## CoPtRu2Al4 (space group P4mm)
PBEsol results
remark: without LO-TO splitting
highest phonon wavenumber at q = 0 (without LO–TO splitting): 388 cm⁻¹

## CsRbLiSb (space group P2_1/m)
mBEEF results
formation enthalpy: -0.55 eV atom⁻¹

## TmMg3 (space group Pm-3m)
HSE06 results
remark: doubtful: the run may have ended in a false, metastable or unconverged electronic or spin state
net magnetic moment μ: 0.42 μ_B/atom

## SiSe (space group Cmc2_1)
LDA results
formation enthalpy: -0.25 eV atom⁻¹

## Ni5Pd (space group P4/mmm)
EAM (force field) results
bulk modulus B_0: 162 GPa

## K3In2Br5 (space group I4/mmm)
MS0 results
remark: doubtful: it includes the strain energy of another functional's geometry
formation enthalpy: -1.44 eV atom⁻¹

## HfWB2 (space group Amm2)
PBEsol results
DOS near E_F (about ±0.2 eV): 0.174 states/eV per atom

## Mg2Sc6O (space group Fm-3m), ε_biax = -2.4% in the (001) plane
AM05 results
DOS near E_F (about ±0.2 eV): 1.132 states/eV per atom

## BaSrS2O8 (space group P-3m1)
r2SCAN results
bulk modulus B_0: 54 GPa

## Ba3V2O7 (space group I4/mmm), treated as non-magnetic
SCAN+rVV10 results
DOS near E_F (about ±0.4 eV): 0.359 states/eV per atom

## CeCoSb2 (space group P4/nmm), spins parallel
PBEsol results
lattice parameter a: 4.315 angstrom
c lattice constant: 9.361 angstrom
crystal density: 8.434 g/cm3
mean nearest-neighbour (NN) spacing: 2.803 angstrom

## CdPb4Se5 (space group I4/mmm), using the CdSn4Se5 cell parameters
r2SCAN results
computed minimum direct band gap: 0.750 eV

## Ta3Sb2 (space group R-3m)
MACE-MPA-0 (machine-learned potential) results
C11: 193.5 GPa
C12: 136.8 GPa
C13: 84.03 GPa
C33: 158.9 GPa
C44: 8.60 GPa

## RuPd2Au6 (space group Immm)
AM05 results
remark: doubtful: it includes the strain energy of another functional's geometry
formation enthalpy: 0.16 eV atom⁻¹

## V2S5 (space group Pmmn)
B3PW91 results
computed band-gap energy: 1.68 eV

## AuAg2Sn4 (space group C2/m)
PET-OMAD-S (machine-learned potential) results
formation enthalpy: -0.09 eV atom⁻¹